DFT results

[transition-state theory on optB88-vdW//r2SCAN+rVV10 (no better than guessing on published processes)] pristine Cu(111) compared to a-SiO2 with a surface OH density of 4.1 per nm², initial uptake of triethylaluminium with no inhibitor, precursor pressure at the surface 10 Pa (remark: r2SCAN+rVV10 missed its lab check on sticking probabilities; first steps on ideal surfaces, not a film's selectivity; one patch of a glass that a learned potential made; the limits are for a further step that takes 1 s or no time; the slab has a lower form; this approach missed its lab check on selectivity; uptake on Cu(111) may be too high): lower limit of log10 of the uptake rate on Cu(111) over that on SiO2 (150 °C) = -1.9, lower limit of log10 of the uptake rate on Cu(111) over that on SiO2 (250 °C) = -2.5, lower limit of log10 of the uptake rate on Cu(111) over that on SiO2 (350 °C) = -2.9, upper limit of log10 of the uptake rate on Cu(111) over that on SiO2 (150 °C) = 0.0, upper limit of log10 of the uptake rate on Cu(111) over that on SiO2 (250 °C) = 0.0, upper limit of log10 of the uptake rate on Cu(111) over that on SiO2 (350 °C) = 0.0